Computed values

When Ru6Co6CuNi3 intermetallic (space group Fmm2, No. 42) is calculated with PBEsol, the magnetic moment per atom is 0.61 μ_B/atom.
When the (110) facet of TiRh5Ga4 intermetallic (space group P4/mmm, No. 123) (d_slab = 8.3 Å) is calculated with r2SCAN, the DOS within ~0.2 eV of EF is 0.454 states/eV per atom.
When Rb3Ag3As2 (space group R-3m) is calculated with PET-MAD-S 1.6+D3(BJ) (machine-learned potential), the formation energy per atom is -0.41 eV per atom.
We ran HSE06 on an As dopant on a N site (As(N)) in RuCd2C6N6 (space group P-31m, No. 162) (site fraction 1/18) and found that its calculated largest gap near EF is 3.205 eV and its calculated HOMO-LUMO gap is 3.205 eV.
When Sc2Zn3Al (space group P63/mmc) is calculated with r2SCAN, the lattice parameter a is 5.266 angstrom and the unit cell dimension c is 8.409 angstrom.
When the (100) facet of LaSeCl (space group Pnma, No. 62) (d_slab = 18.8 Å) is calculated with r2SCAN, the electron affinity χ is 4.42 eV.
We ran HISS on a neutral Au vacancy in Ba2CaAu (space group P4/mmm) (32-atom cell) and found that its DOS within ~0.4 eV of EF is 0.899 states/eV per atom.
When the (11-20) facet of La3N2S (space group P-3m1, No. 164) (d_slab = 5.7 Å) is calculated with r2SCAN+SOC, the surface energy σ is 1.31 J m-2.
We ran PBEsol on the strontium tin antimonide Sr2SnSb2 (space group P4/mbm, No. 127) (remark: without LO-TO splitting) and found that its ω_max(Γ) is 153 1/cm.
When a P dopant on an O site (P(O)) in Ba2ScSbO6 (space group Fm-3m, No. 225) (site fraction 1/24) is calculated with BLYP, the net spin magnetization integrated over the cell is 1 Bohr magnetons and the max. atomic spin moment ms is 0.657 Bohr magnetons.
We ran r2SCAN+D3(BJ) on a neutral Mg-site vacancy (V(Mg)) in strontium magnesium tungsten nitride SrMg2WN4 (space group Pmn21, No. 31) (cell size N_atoms = 32) and found that its calculated largest gap near EF is 3.055 eV and its calculated HOMO-LUMO gap is 0.000 eV.
When the scandium niobium phosphide ScNbP (space group Pnma, No. 62) is calculated with r2SCAN, the formation energy per atom is -1.16 eV per atom.
We ran r2SCAN on a neutral Ta-site vacancy (V(Ta)) (next to 1 Cr, 9 Ta and 4 W) in Ta4WCr intermetallic (space group P4/mmm, No. 123) (cell size N_atoms = 24) and found that its DOS within ~0.4 eV of EF is 0.956 states/eV per atom, its degree of spin polarisation around EF is -12.99 %, its net spin magnetization integrated over the cell is 2.866 Bohr magnetons and its max. atomic spin moment ms is 1.879 Bohr magnetons.
We ran HSE06 on a neutral P-site vacancy (V(P)) in cesium platinum phosphide Cs2PtP2 (space group Cmcm, No. 63) (30 atoms per supercell, pure elements as reference) (remark: doubtful: it includes the strain energy of another functional's geometry) and found that its formation enthalpy is 2.13 eV.
We ran AM05 on Ag2Al intermetallic (space group P4/nmm, No. 129) (remark: doubtful) and found that its DOS within ~0.2 eV of EF is 0.299 states/eV per atom.
We ran PET-MAD-S 1.6 (machine-learned potential) on Rh4InAl3 intermetallic (space group P4/mmm, No. 123) and found that its cell volume per atom is 14.1 Å3/atom.
We ran PBEsol on a Se dopant on a P site (Se(P)) (site 2 of 2) in Cd2Sn2P3Sb (space group C2, No. 5) (site fraction 1/12) (remark: doubtful) and found that its substitutional energy is -0.19 eV.
When a (110) film of MoPtPd intermetallic (~11 Å thick, indexed on the ordered crystal's axes) is calculated with SG4, the vacuum work function is 5.06 eV.
When Bi2Sb2S2TeSe3 (space group Cm) is calculated with LDA, the me* is 0.27 m_e.
When ZrTi6SnSi3 (space group R3m) is calculated with OFR2, the DOS within ~0.4 eV of EF is 0.881 states/eV per atom and the mixing enthalpy with respect to R-3m ZrTi6Sn4 and R-3m ZrTi6Si4 is -6.629 meV atom⁻¹.
We ran LDA on MgGa2Se3Te (space group C2, No. 5) and found that its me* is 0.16 m_e.
We ran LDA on Ir substituting for Rh in RuRhAl2 (space group Fm-3m) (1 in 8) (remark: doubtful: it includes the strain energy of another functional's geometry) and found that its substitutional energy is 0.15 eV.
We ran HSE06 on a neutral Co-site vacancy (V(Co)) (site 1 of 4) in TaNb2MoCo8 intermetallic (space group Cm, No. 8) (cell size N_atoms = 36) (remark: doubtful: the cells may be in different spin or electronic states, so their differences needn't come from the stated change) and found that its net spin magnetization integrated over the cell is 51.6 Bohr magnetons and its max. atomic spin moment ms is 2.195 Bohr magnetons.
We ran r2SCAN on a Mn dopant on a Ru site (Mn(Ru)) (16-fold site) in Cr9Ru4 intermetallic (space group R-3m, No. 166) (site fraction 1/16) (remark: doubtful) and found that its DOS within ~0.4 eV of EF is 0.974 states/eV per atom, its degree of spin polarisation around EF is -1.61 %, its net spin magnetization integrated over the cell is 1.382 Bohr magnetons and its max. atomic spin moment ms is 3.527 Bohr magnetons.